Simulation summary

transition-state theory on rev-vdW-DF2//r²SCAN+rVV10 predicts that the reaction HfCp(OMe)3 → C8H13HfO3* + H* (by C-H scission; HfCp(OMe)3 = (cyclopentadienyl)trimethoxohafnium) at a full inhibitor layer of acetic acid (bound by AcOH → C2H3O2* + ½ H2; 7.4 per nm²), less one molecule per cell, on bare W(110) (1.48 nm² cell, gas at 10 Pa) (remark: not checked against measurements; other bonds change too; with estimated vibrations) has a common logarithm of the rate coefficient for the reverse process (per second) at 250 °C of -3.8.
transition-state theory on r²SCAN+rVV10 gives the reaction Hf(NMe2)4 → C8H23HfN4* + H* (by C-H scission; Hf(NMe2)4 = tetrakis(dimethylamido)hafnium) at a full inhibitor layer of butanethiol (bound by BuSH → C4H9S* + ½ H2; 5.4 per nm²) on clean platinum (111) surface (lateral cell area 1.67 nm², under 10 Pa of gas) (remark: not checked against measurements; a higher saddle may lie on the way; a product has no bond to the surface, and might desorb; a surface atom is drawn up, over an unknown barrier; an unconfirmed saddle; with estimated vibrations) a common logarithm of the rate coefficient for the reverse process (per second) at 250 °C of 6.6.
transition-state theory on optB88-vdW//r²SCAN+rVV10 predicts that the reaction MoCl5 → MoCl4* + Cl* at a full inhibitor layer of aniline (bound by aniline → C6H6N* + H*; 4.5 per nm²), less one molecule per cell, on bare TiSi<sub>2</sub> (C54) (001) (lateral cell area 1.57 nm², under 10 Pa of gas) (remark: not checked against measurements; from a constrained structure, not a true saddle; its electronic state is in doubt; the inhibitors move aside, over an unknown barrier; the slab has a lower form; with estimated vibrations) has a common logarithm of the rate coefficient for the reverse process (per second) at 400 °C of 10.4.
transition-state theory on rev-vdW-DF2//r²SCAN+rVV10 gives the reaction RuO4 → RuO3* + O* at a full inhibitor layer of isopropanol (bound by iPrOH → C3H7O* + ½ H2; 5.0 per nm²), less one molecule per cell, on bare TiN(100) (1.78 nm² cell, gas at 10 Pa) (remark: not checked against measurements; from a constrained structure, not a true saddle; other bonds change too; with estimated vibrations) a common logarithm of the rate coefficient for the reverse process (per second) at 250 °C of 10.0.
transition-state theory on rev-vdW-DF2//r²SCAN+rVV10 gives the reaction O-H* + HfCp(OMe)3 → O-Hf(C5H5)(OMe)2* + MeOH (HfCp(OMe)3 = (cyclopentadienyl)trimethoxohafnium) on a-Ta<sub>2</sub>O<sub>5</sub> with a surface OH coverage of 4.7 per nm² (lateral cell area 1.27 nm², under 10 Pa of gas) (remark: this method missed its lab check on sticking probabilities; one patch of a glass that a learned potential made; the slab has a lower form; with estimated vibrations) a common logarithm of the rate coefficient for the reverse process (per second) at 250 °C of 10.1 and a log10 of the probability of reaction per gas-surface collision at 250 °C of 0.0.
transition-state theory on optB88-vdW//r²SCAN+rVV10 gives the reaction O-H* + MoOF4 → O-MoOF3* + HF on Cu native-oxide surrogate, Cu<sub>2</sub>O(100) with 5.6 bridging OH per square nanometer (lateral cell area 1.43 nm², under 10 Pa of gas) (remark: r2SCAN+rVV10 missed its lab check on sticking probabilities; a lower path may exist) a common logarithm of the rate coefficient for the reverse process (per second) at 250 °C of 9.1 and a log10 of the probability of reaction per gas-surface collision at 250 °C of 0.0.
transition-state theory on optB88-vdW//r²SCAN+rVV10 predicts that the reaction MoOF5* + H2 → MoHOF4* + HF on amorphous TiO2 with 4.1 OH per nm², carrying the product of O-H* + MoF6 → O-MoF5* + HF (with that O pulled off the surface in the product's settled form) (1.46 nm² cell, gas at 10 Pa) (remark: not checked against measurements; one patch of a glass that a learned potential made; the precursor's own reaction is doubtful; the reference surface relaxed to a lower form; the surface rearranged as it relaxed) has a common logarithm of the rate coefficient for the reverse process (per second) at 250 °C of 9.4, an E<sub>A</sub> (Arrhenius) for volatile product desorption at 250 °C of 0.39 eV, a base-10 logarithm of the product desorption rate constant in s⁻¹ at 250 °C of 12.2 and a log10 of the probability of reaction per gas-surface collision at 250 °C of -17.7.
transition-state theory on optB88-vdW//r²SCAN+rVV10 predicts that the reaction HfCl4 → HfCl3* + Cl* at a full inhibitor layer of butylamine (bound by BuNH2 → C4H10N* + ½ H2; 2.5 per nm²) on bare Ru(0001) (1.57 nm² cell, gas at 10 Pa) (remark: not checked against measurements; the inhibitors move aside, over an unknown barrier; with estimated vibrations) has a common logarithm of the rate coefficient for the reverse process (per second) at 250 °C of 10.0 and a log10 of the probability of reaction per gas-surface collision at 250 °C of -0.9.
transition-state theory on rev-vdW-DF2//r²SCAN+rVV10 gives the reaction [C4H9S]* + HfCl4 → Cl* + [C4H9S]HfCl3 at a full inhibitor layer of butanethiol (bound by BuSH + OH* → C4H9S* + H2O; 5.2 per nm²) on a-InGaZnO<sub>4</sub> with a surface OH coverage of 6.9 per nm² (lateral cell area 1.16 nm², under 10 Pa of gas) (remark: not checked against measurements; from a constrained structure, not a true saddle; in the adsorbed product the ligand only bridges to the surface; one patch of a glass that a learned potential made; the slab has a lower form; with estimated vibrations) a common logarithm of the rate coefficient for the reverse process (per second) at 250 °C of 5.2.
transition-state theory on r²SCAN+rVV10 predicts that the reaction [C4H9S]* + MoCl5 → Cl* + [C4H9S]MoCl4 at a full inhibitor layer of butanethiol (bound by BuSH + OH* → C4H9S* + H2O; 5.7 per nm²) on w-CoO(0001) with a bridging OH density of 5.7 × 10¹⁴ cm⁻² (Co native oxide model) (lateral cell area 1.40 nm², under 10 Pa of gas) (remark: not checked against measurements; a higher saddle may lie on the way; from a constrained structure, not a true saddle; in the adsorbed product the ligand only bridges to the surface; its electronic state is in doubt; other bonds change too; with estimated vibrations) has a common logarithm of the rate coefficient for the reverse process (per second) at 400 °C of 10.7.
transition-state theory on optB88-vdW//r²SCAN+rVV10 predicts that the reaction MoO2(acac)2 → C10H13MoO6* + H* (by C-H scission; MoO2(acac)2 = bis(acetylacetonato)dioxomolybdenum) at a full inhibitor layer of butanethiol (bound by BuSH → C4H9S* + ½ H2; 5.9 per nm²), less one molecule per cell, on clean molybdenum (110) surface (lateral cell area 1.54 nm², under 10 Pa of gas) (remark: not checked against measurements; a product has no bond to the surface, and might desorb; an unconfirmed saddle; with estimated vibrations) has a common logarithm of the rate coefficient for the reverse process (per second) at 250 °C of 5.4.
transition-state theory on optB88-vdW//r²SCAN+rVV10 predicts that the reaction [C4H10N]H* + RuO4 → [C4H10N]ORuO2(OH)* at a full inhibitor layer of butylamine (bound by BuNH2 → C4H11N*; 1.7 per nm²) on a-Si<sub>3</sub>N<sub>4</sub> slab terminated by NH<sub>2</sub> (4.3 nm⁻²) and NH (4.3 nm⁻²) (lateral cell area 1.16 nm², under 10 Pa of gas) (remark: not checked against measurements; its edge-sharing tetrahedra may be unusually reactive; its electronic state is in doubt; one patch of a glass that a learned potential made; the slab has a lower form; with estimated vibrations) has a common logarithm of the rate coefficient for the reverse process (per second) at 250 °C of -3.0 and a log10 of the probability of reaction per gas-surface collision at 250 °C of -1.0.
transition-state theory on HSE06-D3(BJ)//r²SCAN+rVV10 predicts that the reaction HfCl4 → HfCl3* + Cl* at a full inhibitor layer of HCOOH (bound by HCOOH + OH* → CHO2* + H2O; 6.7 per nm²), less one molecule per cell, on a-HfO<sub>2</sub> with a surface OH coverage of 6.7 per nm² (lateral cell area 1.19 nm², under 10 Pa of gas) (remark: not checked against measurements; from a constrained structure, not a true saddle; one patch of a glass that a learned potential made; other bonds change too; with estimated vibrations) has a common logarithm of the rate coefficient for the reverse process (per second) at 250 °C of -0.7.
transition-state theory on HSE06-D3(BJ)//r²SCAN+rVV10 gives the reaction [C4H9S]* + MoCl5 → Cl* + [C4H9S]MoCl4 at a full inhibitor layer of butanethiol (bound by BuSH + OH* → C4H9S* + H2O; 4.1 per nm²) on model native oxide of W: a-WO<sub>3</sub>, 4.1 OH nm⁻² (lateral cell area 1.46 nm², under 10 Pa of gas) (remark: not checked against measurements; a lower path may exist; a structure isn't fully relaxed; an unconfirmed saddle; one patch of a glass that a learned potential made; other bonds change too; with estimated vibrations) a common logarithm of the rate coefficient for the reverse process (per second) at 400 °C of 8.0.
transition-state theory on rev-vdW-DF2//r²SCAN+rVV10 predicts that the reaction O-H* + MoCl5 → O-MoCl4* + HCl at a full inhibitor layer of butyltrihydroxysilane (bound by Si(nBu)(OH)3 + OH* → SiC4H11O3* + H2O; 3.6 per nm²), less one molecule per cell, on a-Al<sub>2</sub>O<sub>3</sub> with a surface OH coverage of 7.2 per nm² (lateral cell area 1.11 nm², under 10 Pa of gas) (remark: not checked against measurements; a product has no bond to the surface, and might desorb; an unconfirmed saddle; one patch of a glass that a learned potential made; the reference layer relaxed to a lower form; the slab has a lower form; with estimated vibrations) has a common logarithm of the rate coefficient for the reverse process (per second) at 400 °C of 12.0.
transition-state theory on optB88-vdW//r²SCAN+rVV10 gives the reaction O-H* + Hf(MeCp)2Me(OMe) → O-Hf(MeCp)2Me* + MeOH (Hf(MeCp)2Me(OMe) = methoxo(methyl)bis(methylcyclopentadienyl)hafnium) at a full inhibitor layer of trimethoxy(propyl)silane (bound by Si(nPr)(OMe)3 + H* → SiC5H13O2* + CH4O; 2.8 per nm²), less one molecule per cell, on a-SiO<sub>2</sub> with a surface OH coverage of 4.1 per nm² (lateral cell area 1.45 nm², under 10 Pa of gas) (remark: not checked against measurements; a spectator ligand has slipped on or left its metal; one patch of a glass that a learned potential made; the slab has a lower form; with estimated vibrations) a common logarithm of the rate coefficient for the reverse process (per second) at 250 °C of 10.8.